Computed values

According to GGA-PBE, B2CrIr2Mn (Amm2, #38) has a lattice constant a of 2.946 Å, a lattice constant b of 15.22 Å and a lattice constant c of 8.796 Å.
At the BLYP+D3 level, MgO4Zn3 (Pmm2, #25) ((001)-plane biaxial strain: +0.75%) shows an energy relative to the unstrained cell of 0.261 meV/atom and a mean in-plane stress, positive in tension of 0.510 GPa.